Formula & Symmetry & Case & Functional & Remark & Result \\
\hline
ZrTiPd6 & P63/mmc & - & EAM (force field) & - & Debye temperature derived from elastic moduli 237.9 K \\
NaTl₂CrCl₆ (11-20) surface & P-3m1, #164 & d_slab = 6.9 Å & r2SCAN & - & surface formation energy 0.12 J m-2 \\
CaMn₂As₂ & P-3m1, #164 & Se substitutional on As (Se_{As}), 1 in every 12 substituted & PBEsol+DMFT & - & largest long-lived d-shell local moment in the paramagnetic state 4.641 μB; largest instantaneous d-electron local moment 4.681 μB \\
ZrBi & P4/nmm & (001) surface, 6.3 Å film & r2SCAN & - & E_vac − EF 4.50 eV \\
Y₂CuSe (100) surface & Cmcm, #63 & d_slab = 15.4 Å & HSE06 & doubtful: it includes the strain energy of another functional's geometry & surface formation energy 1.20 J m-2 \\
CaPt₄Ge₂ (001) surface & P4₂/mnm, #136 & d_slab = 5.9 Å & r2SCAN & - & electronic density of states near the Fermi level (within about 0.2 eV) 0.345 states/eV per atom \\
PbO2 & C2/m & (100) surface, 7.8 Å film & LDA & - & electron affinity 7.27 eV \\
ordered Sn₂HgS₁.₅Te₁.₅ & Pm, #6 & - & evGW0@r2SCAN & - & calculated bandgap energy 0.82 eV \\
MgYGe & I4/mmm & - & PET-OMAD-S (machine-learned potential) & - & elastic stiffness c44 42.39 GPa; ν_VRH 0.210; vL (polycrystal) 5.202 km/s; S-wave velocity of the polycrystalline material 3.151 km/s; Debye temperature derived from elastic moduli 372.0 K \\
Ti₄RuAg (110) surface & P4/mmm, #123 & d_slab = 4.2 Å & r2SCAN+D3(BJ)-ATM & - & E_vac − EF 4.06 eV \\
Cs₄KCuO₂Se & P4/mmm, #123 & Br substitutional on Se (Br_{Se}), 1 in every 4 substituted & r2SCAN & doubtful: the moment doesn't fit the electron count, so bands are partly filled on this k-mesh & calculated largest energy gap near the Fermi level 0.734 eV; calculated HOMO-LUMO gap 0.000 eV \\
ScTiAs₂ & C2/m, #12 & - & BEEF-vdW & doubtful: it includes the strain energy of another functional's geometry & formation energy from the elements -1.05 eV/atom \\